| Compound | Space group | Theory | Result |
|---|---|---|---|
| ZrSrTeO6 | P-31c | r2SCAN | rms atomic displacement of strontium per Cartesian direction at 0 K 0.042 Å; rms atomic displacement of zirconium per Cartesian direction at 0 K 0.037 Å; rms atomic displacement of tellurium per Cartesian direction at 0 K 0.031 Å; rms atomic displacement of oxygen per Cartesian direction at 0 K 0.057 Å |
| Na2Y2O7B2 | P21/c | r2SCAN | rms atomic displacement of sodium per Cartesian direction at 0 K 0.067 Å; rms atomic displacement of yttrium per Cartesian direction at 0 K 0.035 Å; rms atomic displacement of boron per Cartesian direction at 0 K 0.053 Å; rms atomic displacement of oxygen per Cartesian direction at 0 K 0.059 Å |
| TaZrCrO6 | P42nm | r2SCAN+U | rms atomic displacement of chromium per Cartesian direction at 0 K 0.036 Å; rms atomic displacement of zirconium per Cartesian direction at 0 K 0.035 Å; rms atomic displacement of tantalum per Cartesian direction at 0 K 0.028 Å; rms atomic displacement of oxygen per Cartesian direction at 0 K 0.053 Å |
| ErCu3Fe4O12 | Im-3 | r2SCAN+U | rms atomic displacement of erbium per Cartesian direction at 0 K 0.040 Å; rms atomic displacement of copper per Cartesian direction at 0 K 0.036 Å; rms atomic displacement of iron per Cartesian direction at 0 K 0.038 Å; rms atomic displacement of oxygen per Cartesian direction at 0 K 0.054 Å |
| Rh2Cs3F9 | P63/mmc | r2SCAN | rms atomic displacement of cesium per Cartesian direction at 0 K 0.050 Å; rms atomic displacement of rhodium per Cartesian direction at 0 K 0.042 Å; rms atomic displacement of fluorine per Cartesian direction at 0 K 0.070 Å |
| Nb3MnS6 | P6322 | r2SCAN | rms atomic displacement of manganese per Cartesian direction at 0 K 0.048 Å; rms atomic displacement of niobium per Cartesian direction at 0 K 0.034 Å; rms atomic displacement of sulfur per Cartesian direction at 0 K 0.046 Å |
| Ba2ZnBiAs | P21/m | r2SCAN+rVV10 | rms atomic displacement of barium per Cartesian direction at 0 K 0.043 Å; rms atomic displacement of zinc per Cartesian direction at 0 K 0.051 Å; rms atomic displacement of bismuth per Cartesian direction at 0 K 0.039 Å; rms atomic displacement of arsenic per Cartesian direction at 0 K 0.046 Å |
| Er2SrS4 | Pnma | r2SCAN | rms atomic displacement of strontium per Cartesian direction at 0 K 0.044 Å; rms atomic displacement of erbium per Cartesian direction at 0 K 0.034 Å; rms atomic displacement of sulfur per Cartesian direction at 0 K 0.051 Å |
| C-type Sc2O3 | - | r2SCAN | rms atomic displacement of scandium per Cartesian direction at 0 K 0.039 Å; rms atomic displacement of oxygen per Cartesian direction at 0 K 0.052 Å |
| CeN | Fm-3m | r2SCAN | rms atomic displacement of cerium per Cartesian direction at 0 K 0.031 Å; rms atomic displacement of nitrogen per Cartesian direction at 0 K 0.066 Å |
| BaSrMn2O5 | P4/mmm | r2SCAN+U | rms atomic displacement of barium per Cartesian direction at 0 K 0.035 Å; rms atomic displacement of strontium per Cartesian direction at 0 K 0.037 Å; rms atomic displacement of manganese per Cartesian direction at 0 K 0.036 Å; rms atomic displacement of oxygen per Cartesian direction at 0 K 0.057 Å |
| ScRu6P4 | P-6m2 | r2SCAN | rms atomic displacement of scandium per Cartesian direction at 0 K 0.050 Å; rms atomic displacement of ruthenium per Cartesian direction at 0 K 0.032 Å; rms atomic displacement of phosphorus per Cartesian direction at 0 K 0.043 Å |
| PaPb2K3S6 | C2/m | r2SCAN+rVV10 | rms atomic displacement of potassium per Cartesian direction at 0 K 0.063 Å; rms atomic displacement of lead per Cartesian direction at 0 K 0.039 Å; rms atomic displacement of protactinium per Cartesian direction at 0 K 0.031 Å; rms atomic displacement of sulfur per Cartesian direction at 0 K 0.056 Å |
| Y3MnAlS7 | P63 | r2SCAN | rms atomic displacement of yttrium per Cartesian direction at 0 K 0.042 Å; rms atomic displacement of manganese per Cartesian direction at 0 K 0.049 Å; rms atomic displacement of aluminum per Cartesian direction at 0 K 0.051 Å; rms atomic displacement of sulfur per Cartesian direction at 0 K 0.051 Å |
| double perovskite OsNd2LiO6 | - | r2SCAN | rms atomic displacement of lithium per Cartesian direction at 0 K 0.089 Å; rms atomic displacement of neodymium per Cartesian direction at 0 K 0.033 Å; rms atomic displacement of osmium per Cartesian direction at 0 K 0.026 Å; rms atomic displacement of oxygen per Cartesian direction at 0 K 0.055 Å |
| NaCoF3 | Cmcm | r2SCAN+U | rms atomic displacement of sodium per Cartesian direction at 0 K 0.068 Å; rms atomic displacement of cobalt per Cartesian direction at 0 K 0.042 Å; rms atomic displacement of fluorine per Cartesian direction at 0 K 0.062 Å |